| crystal | case | functional | remark | result |
|---|---|---|---|---|
| gaseous Au(PF3)⁻ | singlet, anion of: (trifluorophosphine)gold | ωB97X-D3(BJ) | - | zero-point vibrational energy (ZPVE) 0.233 eV; lowest harmonic vibrational frequency 114 1/cm; highest ν$_{harm}$ 808 1/cm |
| gaseous InH2(NEt2)⁺ | doublet, cation of: (diethylamido)dihydridoindium | ωB97X-D3(BJ) | - | zero-point vibrational energy (ZPVE) 4.085 eV |
| gaseous FeBr2(CO)2⁻ | quartet, anion of: dibromodicarbonyliron | ωB97X-D3(BJ) | - | zero-point vibrational energy (ZPVE) 0.433 eV; lowest harmonic vibrational frequency 40 1/cm; highest ν$_{harm}$ 2130 1/cm |
| gaseous SbF4⁺ | singlet, cation of: antimony tetrafluoride | ωB97X-D3(BJ) | - | zero-point vibrational energy (ZPVE) 0.252 eV; lowest harmonic vibrational frequency 160 1/cm; highest ν$_{harm}$ 794 1/cm |
| gaseous n-C3F7OCH3⁻ | doublet, in loosely held pieces, anion of: heptafluoropropyl methyl ether | ωB97X-D3(BJ) | - | zero-point vibrational energy (ZPVE) 1.958 eV |
| gaseous GaF2Cl⁻ | doublet, anion of: chlorodifluorogallium | ωB97X-D3(BJ) | - | zero-point vibrational energy (ZPVE) 0.121 eV |
| gaseous Mo(NMe2)2⁺ | quartet, cation of: bis(dimethylamido)molybdenum | ωB97X-D3(BJ) | - | zero-point vibrational energy (ZPVE) 4.482 eV |
| gaseous AsH(NHMe)2 | name: bis(methylamino)arsine | ωB97X-D3(BJ) | - | zero-point vibrational energy (ZPVE) 3.214 eV |
| gaseous InClBr2⁺ | doublet, cation of: dibromochloroindium | ωB97X-D3(BJ) | - | zero-point vibrational energy (ZPVE) 0.072 eV |
| gaseous Cu(CO)⁻ | singlet, in loosely held pieces, anion of: carbonylcopper | ωB97X-D3(BJ) | a ground state's spin is unsure | zero-point vibrational energy (ZPVE) 0.145 eV |
| gaseous AuF2⁻ | singlet, anion of: gold difluoride | ωB97X-D3(BJ) | - | zero-point vibrational energy (ZPVE) 0.084 eV |
| gaseous SnCl(OH)3 | name: chlorotrihydroxotin | ωB97X-D3(BJ) | - | zero-point vibrational energy (ZPVE) 1.117 eV; lowest harmonic vibrational frequency 88 1/cm; highest ν$_{harm}$ 3890 1/cm |
| gaseous TaClBr | name: bromochlorotantalum | ωB97X-D3(BJ) | a ground state's spin is unsure | zero-point vibrational energy (ZPVE) 0.043 eV |
| gaseous AlMe2(CH2Ph) | name: (benzyl)dimethylaluminium | ωB97X-D3(BJ) | - | zero-point vibrational energy (ZPVE) 5.179 eV |
| gaseous Ga(OiPr)⁺ | doublet, cation of: isopropoxogallium | ωB97X-D3(BJ) | - | zero-point vibrational energy (ZPVE) 2.625 eV |
| gaseous SiHBr2I⁺ | doublet, cation of: dibromoiodosilane | ωB97X-D3(BJ) | - | zero-point vibrational energy (ZPVE) 0.333 eV; lowest harmonic vibrational frequency 85 1/cm; highest ν$_{harm}$ 2359 1/cm |
| gaseous MoO(acac)2⁺ | doublet, cation of: bis(acetylacetonato)oxomolybdenum | ωB97X-D3(BJ) | - | zero-point vibrational energy (ZPVE) 6.304 eV |
| gaseous LaCl2(OiPr) | name: dichloro(isopropoxo)lanthanum | ωB97X-D3(BJ) | - | zero-point vibrational energy (ZPVE) 2.716 eV |
| gaseous Rh(allyl)3⁻ | doublet, rearranged, anion of: tris(allyl)rhodium | ωB97X-D3(BJ) | - | zero-point vibrational energy (ZPVE) 5.689 eV |
| gaseous CH2CN | name: cyanomethyl radical | ωB97X-D3(BJ) | - | zero-point vibrational energy (ZPVE) 0.851 eV; lowest harmonic vibrational frequency 390 1/cm; highest ν$_{harm}$ 3307 1/cm |
| gaseous Si(NMe2)(OH)⁺ | doublet, cation of: (dimethylamido)(hydroxo)silicon | ωB97X-D3(BJ) | - | zero-point vibrational energy (ZPVE) 2.666 eV |
| gaseous MoBr5 | name: molybdenum pentabromide | ωB97X-D3(BJ) | - | zero-point vibrational energy (ZPVE) 0.133 eV; lowest harmonic vibrational frequency 11 1/cm; highest ν$_{harm}$ 369 1/cm |
| gaseous PMe2(NHtBu) | name: (tert-butylamino)dimethylphosphine | ωB97X-D3(BJ) | - | zero-point vibrational energy (ZPVE) 5.870 eV |
| gaseous InCl2(NMe2)⁺ | doublet, cation of: dichloro(dimethylamido)indium | ωB97X-D3(BJ) | - | zero-point vibrational energy (ZPVE) 2.258 eV |